Calculations on rhombohedral PtNi3O6 [R3] (under biaxial strain of +3% in the (0001) plane, other dimensions fixed) with MVS yield a largest spin moment on one atom of 1.633 μB.
Calculations on rhombohedral AgInSn [R-3m] with r²SCAN+SOC (remark: doubtful: it includes the strain energy of another functional's geometry) yield a formation energy of 0.1 eV/atom.
Calculations on PbO2 [I41/amd] (-3% biaxial strain in the (100) plane) with HSE06 yield a calculated smallest direct gap of 1.755 eV.
With HSE06, we obtain for orthorhombic PtRh2Zn [Cmmm] (remark: without LO-TO splitting) a highest zone-center phonon of 236 cm-1.
Calculations on rhombohedral ordered Hg0.2Mg0.8Se0.4Te0.6 [R3m] with PBEsol yield an electron effective mass of 0.11 m_e.
Calculations on Cd3Hg5S6Se2 [P3m1] with HISS yield a calculated smallest direct gap of 0.776 eV.
Calculations on cubic LiTiPtAl [F-43m] with PBEsol yield a Poisson's ratio (Hill average) of 0.247, a longitudinal speed of sound in a polycrystal of 5.700 km/s, a transverse speed of sound in a polycrystal of 3.304 km/s and an elastic Debye temperature of 452.4 K.
Calculations on rhombohedral Rb3WO3F3 [R3] (shear strain of +1.5% between the [1-100] and [11-20] directions) with PBEsol yield a lowest optical phonon at the zone centre (negative if imaginary) of 52.98 cm⁻¹, a mean electronic relative permittivity of 2.538 and a long-wavelength refractive index (mean over directions) of 1.593.
Calculations on BaPdGe3 [I4mm] (at 2 GPa) with HSE06 yield a calculated band gap of 0.0 eV.
Calculations on tetragonal SrCuCl4 [I4/mcm] with r²SCAN (remark: not the ground state) yield a largest spin moment on one atom of 0.575 μB.
With PBEsol, we obtain for Ta5Mo [P-3m1] (remark: without LO-TO splitting) a highest zone-center phonon of 202 cm-1.
With DD-RSH-CAM, we obtain for CaCu2S2 [P-3m1] a calculated band gap of 2.9 eV.
With LDA, we obtain for trigonal AuSbAs [P3m1] a density of states within about 0.2 eV of the Fermi level of 0.481 states/eV per atom and a mean Fermi velocity of 9.320 10⁵ m/s.
With HSE06, we obtain for rock-salt PbSe [Fm-3m] a lattice constant a of 6.171 Å, a density of 8.087 g/cm³, a mean distance to the nearest neighbour of 3.086 Å, a shortest distance from Se to its first shell of neighbours of 3.086 Å and a longest distance from Se to its first shell of neighbours of 3.086 Å. In the lab, it shows a = 6.124 Å (298 K) and a density of 8.269 g/cm³ (clausthalite, X-ray).
Calculations on orthorhombic ordered Sn0.5Si0.5O2 [Cmmm] (shear strain of +3% between the [001] and [010] directions) with r²SCAN yield a mean distance to the nearest neighbour of 1.825 Å, a shortest distance from Si to its first shell of neighbours of 1.753 Å and a longest distance from Si to its first shell of neighbours of 1.891 Å.
Calculations on rhombohedral TlSnBr3 [R-3] (at the lattice parameters of TlSnCl3) with HSE06 yield a calculated band gap of 3.1 eV.